Ir in Fm-3m, step along [011] on the (100) surface, unreconstructed, one layer high, from the vicinal (5 -1 1) surface with terraces 6.8 Å wide by DFT (PBEsol) (remark: such dipoles came out smaller than the few measured ones) -> step-edge dipole p_step per unit cell along the step (positive if the work function drops) 0.120 D
TiNF3* + H* → TiNF2* + HF* on TiN(100) (N/Ti termination) by harmonic transition-state theory on rev-vdW-DF2 (remark: this method missed its lab check on barriers; freeing the products takes more than this barrier; a reactant or product has no intact minimum) -> log10 of the forward rate constant in s⁻¹ at 200 °C, per site at unit coverages -3.9, log10 of the forward rate constant in s⁻¹ at 300 °C, per site at unit coverages -0.9, log10 of the forward rate constant in s⁻¹ at 400 °C, per site at unit coverages 1.3
gas-phase reaction e + TiCl4(OH2) → H2O⁺ + TiCl4 + 2e by B2GP-PLYP-D3(BJ)//ωB97X-D3(BJ) (remark: not checked against measurements) -> thermochemical reaction threshold ΔE(0 K) 12.77 eV
amorphous multicomponent oxide with In, Ga and Zn cations in a mole ratio of 1:1:2, O vacancy (charge +1; the missing O was bonded to 2 In and 1 Ga; nearest metals In at 2.1 Å, Ga at 2.5 Å, In at 2.6 Å, Zn at 3.1 Å and In at 4.0 Å) by HSE06 hybrid DFT (remark: not checked against measurements; a learned potential made the glass) -> E(q) − [E(q+1) + E(q−1)]/2 (positive means charge state q is never stable) 0.79 eV
the gas-phase dissociative ionization e⁻ + LuBr2 → LuBr + Br⁺ + 2 e⁻ by B2GP-PLYP-D3(BJ)//ωB97X-D3(BJ) (remark: not checked against measurements) -> thermochemical reaction threshold ΔE(0 K) 15.42 eV
8-formula-unit CaTiO3 perovskite supercell with 1 Y substituted for Ti and 1 F for O, 0 K clamped monodomain response, lowest-energy atomic arrangement found, zero-stress geometry in P1, axes apc ≤ bpc ≤ cpc by DFT-LDA (remark: the same calculation in r2SCAN+rVV10 missed its lab check; the field probably drives it into or near another form; the cell is polar, so this may be a frozen ferroelectric's response; r2SCAN+rVV10 overestimates undoped CaTiO3's permittivity) -> b-axis relative permittivity between −1 and +1 MV/cm 126, polarization change ΔP along b under a field of 1 MV/cm applied in the stiffer sense 5.67 μC cm⁻², stored energy density at 1 MV/cm along the b axis for the stiffer field polarity 2.61 J/cm³, P(1 MV/cm) − P(0) along the softer sense of b 16.40 μC cm⁻², energy stored per unit volume in a 1 MV/cm field along the softer of the ±b directions 8.38 J/cm³
bare Ru(0001), reaction HfCp(NMe2)3 → Hf(C5H5)(NMe2)2* + NMe2* (HfCp(NMe2)3 = (cyclopentadienyl)tris(dimethylamido)hafnium) at a full inhibitor layer of trimethylamine (bound by NMe3 → C3H8N* + ½ H2; 3.2 per nm²), 1.57 nm² cell, gas at 10 Pa by transition-state theory on optB88-vdW//r²SCAN+rVV10 (remark: not checked against measurements; a product has no bond to the surface, and might desorb; from a constrained structure, not a true saddle; other bonds change too; the inhibitors move aside, over an unknown barrier; the product can fall back, so it assumes a further step that takes 1 s; with estimated vibrations) -> log10 of the site-normalised net rate (s⁻¹) at 150 °C, parallel reactions not considered -28.0, log10 of the site-normalised net rate (s⁻¹) at 250 °C, parallel reactions not considered -26.6, log10 of the site-normalised net rate (s⁻¹) at 350 °C, parallel reactions not considered -25.6
the reactant complex of the gas-phase addition MoOF4 + NH3 → Mo(NH2)(OH)F4, singlet by PBE0-D3(BJ)//ωB97X-D3(BJ) (remark: not checked against measurements) -> 298 K enthalpy referenced to the isolated reactants -53.7 kJ mol⁻¹
perovskite (SrTiO3)_8 cell with In occupying 1 and Ta occupying 1 of the Ti positions, most favorable arrangement found, cell and ions relaxed, space group P1, referred to pseudo-cubic axes a ≤ b ≤ c by DFT (PBEsol) (remark: not checked against measurements; functionals give different space groups; the cell is polar, so this may be a frozen ferroelectric's response; omits the quantum motion that keeps real SrTiO3 non-polar; includes local shifts around the defects) -> ionic polarization calculated from formal charges 14.4 μC cm⁻²
AlMe3 adsorbed on fluorinated hexagonal La2O3(0001), with 15.0 F per nm², molecularly adsorbed at 0.83 per nm² by HSE06-D3//r²SCAN+rVV10 (remark: not checked against measurements; one of several forms of this termination; counts from the monomer, though the vapour can be largely dimers; the surface is metastable, as it has a lower form) -> adsorption energy (negative if bound) -1.51 eV
α-cristobalite SiO2(101) slab with single (Q3) silanols at a coverage of 4.9 nm⁻², C atom (in a molecule with no bond to the surface; bonded to 3 H and S) of intact adsorbed MeSO3H, coverage 0.61 × 10¹⁴ cm⁻² by PBEsol ΔSCF on r²SCAN+rVV10 geometries (remark: not checked against measurements) -> ΔBE(C 1s) vs. C bonded to 3 H and S in CH3SO3H(g) -0.89 eV
AlN, point defect P_{Al}, charge +1, spin 1/2, about Cs symmetry, nucleus: P with 4 N at 1.75 to 1.84 Å, part of the defect and with the most spin by PBEsol on HSE06 geometries (remark: this charge is never the stable one) -> Voronoi spin population of the atom 0.327 electrons
reaction HF* → F* + H* on Ni/Si-terminated NiSi(010) (axes b < a < c) by optB88-vdW//rev-vdW-DF2 (remark: the same calculation in rev-vdW-DF2 missed its lab check; the saddle is mainly another motion than the bond's breaking) -> barrier height from the adsorbed reactant to the transition state 0.08 eV, energy of the activated complex relative to the reactant in the gas phase -0.15 eV
freestanding polar orthorhombic (Pmn2_1) HfO2 (011) slab with 4 cation layers, bare slab, face polarity assigned from the unrelaxed cut, indices in the 3.4 × 5.1 × 3.8 Å basis by HSE06 on r²SCAN+rVV10 geometries (remark: not checked against measurements; the film left that phase as it relaxed, and what it became depends on the search; the k-mesh can miss a band edge) -> ionization potential (IP) on the positive-polarization side 7.49 eV, ionization potential (IP) of the negative polar face 7.49 eV, electron affinity of the positive polar surface 2.03 eV, electron affinity of the negative polar surface 2.03 eV, calculated band gap Eg (counting any surface states) 5.46 eV
amorphous multicomponent oxide with In, Ga and Zn cations in a mole ratio of 4:2:3, In atom (bonded to 5 O; 3.26 Å from the defect) at an O vacancy holding two H (charge 0; as two H on metals; the missing O was bonded to 3 In; nearest metals In at 1.9 Å, In at 2.2 Å, In at 2.3 Å, Zn at 2.9 Å and Zn at 3.2 Å) by HSE06 on r²SCAN geometries (remark: such values missed their lab check, which had only other elements; a learned potential made the glass) -> quadrupole coupling constant C_Q of ¹¹⁵In -94 MHz
glassy InGaZnO4, O atom (bonded to 3 In and 1 Ga; 3.01 Å from the defect) at an O vacancy (charge 0; the missing O was bonded to 2 Ga and 1 Zn; nearest metals Ga at 2.3 Å, Zn at 2.7 Å, Ga at 3.1 Å, Ga at 3.2 Å and Zn at 3.5 Å) by LAK on r²SCAN geometries (remark: such values missed their lab check; a learned potential made the glass; includes a lasting rearrangement of the glass) -> C_Q(¹⁷O) 2.34 MHz
Hf2Si in #140, at the r2SCAN equilibrium geometry by r²SCAN + spin-orbit coupling + Boltzmann transport with a constant mean free path (remark: the same calculation in r2SCAN missed its lab check; a component's sign depends on the scattering that is assumed; so anisotropic that a polycrystal's value can lie far from the mean) -> low-field ordinary Hall constant at 295 K for a field applied along the a direction (positive if hole-like) -1.01 ×10⁻¹⁰ m³/C, ordinary weak-field Hall coefficient at 295 K with the field along the c axis (negative for electron-like carriers) 15.9 ×10⁻¹⁰ m³/C, 295 K ordinary Hall coeff. (low field, avg. over directions, − for electrons, + for holes) 4.64 ×10⁻¹⁰ m³/C
gaseous CF2Cl2, name: dichlorodifluoromethane by binary-encounter-Bethe (BEB) theory on Hartree-Fock orbitals with an ωB97M-V threshold (remark: not checked against measurements) -> total electron-impact ionization cross section Q_ion(200 eV) 7.41 Å², total electron-impact ionization cross section Q_ion(500 eV) 4.59 Å², total electron-impact ionization cross section Q_ion(1000 eV) 2.84 Å²
gas-phase dissociation ZrCl3(NHtBu)⁻ → ZrCl2(NHtBu)⁻ + Cl by ωB97M-V//ωB97X-D3(BJ) (remark: not checked against measurements) -> dissociation energy D_0 5.24 eV
aqueous cleavage of the Ti-O bond of Ti(OH)3-OSi(OH)3 (a cluster model of a silicate of Ti) by acid hydrolysis with H3O⁺, 1 M etchant, +3 explicit H2O, hydrolytic cleavage by ωB97M-V/C-PCM//B3LYP-D4 (remark: this method missed its lab check; the change with temperature is unreliable; the metal has fewer neighbors than in many solids, so may react far more easily than its film; the metal may hold too few waters; ωB97M-V's barriers on metals are below measured ones; forms with a further bridge, which can be much lower, were left out) -> log10 of the reaction rate per bond in 1/s from the Eyring equation at 80 °C with 1 M etchant 5.7, log10 of the reaction rate per bond in 1/s from the Eyring equation at 160 °C with 1 M etchant 5.0
free-standing Hf0.5Zr0.5O2 slab (parent phase: monoclinic P21/c, orientation: (-111), cation layers: 5), alternate-plane Hf/Zr ordering, ε_biaxial = -1.5%, bare surfaces by LDA on r²SCAN+rVV10 geometries (remark: not checked against measurements) -> surface formation energy (mean of both faces, relative to the equally strained crystal) 1.29 J m-2, formation energy from unstrained monoclinic (P21/c) bulk 341.3 meV per cation, energy of the corresponding bulk at the same strain with respect to unstrained monoclinic (P21/c) bulk -3.0 meV per cation, magnitude of the vacuum potential step across the slab 0.03 eV
surface decomposition of SiH2Cl2* to SiH2Cl* + Cl* on the Si termination of TiSi2(111) in the C54 phase by r²SCAN+rVV10//rev-vdW-DF2 (remark: the same calculation in rev-vdW-DF2 missed its lab check; only an estimate, as no saddle converged) -> barrier height from the adsorbed reactant to the transition state 0.17 eV, energy of the activated complex relative to the reactant in the gas phase -0.29 eV
reaction 7 AlH3(N(CH3)3)(g) + TiF4(g) → Al3Ti(s) + 4 AlH2F(g) + 7 N(CH3)3(g) + 13/2 H2(g) by CCSD(T) with measured sublimation enthalpies and rev-vdW-DF2's formation energy of the solid -> ΔH(298 K) of reaction 2.21 eV
junction of two (111)-oriented face-centered cubic copper crystals separated by 7 atomic planes of (110)-oriented body-centered cubic tungsten, lowest layer named first, shared in-plane supercell holding 9:7:9 surface cells, peak strain 1.7%, angle between close-packed rows across the lower interface 7°, across the upper 7°, metal on the two sides in twinned orientations by r2SCAN meta-GGA (remark: this method missed its lab check; an idealized interface) -> work of adhesion between the tungsten and the upper copper 3.82 J m-2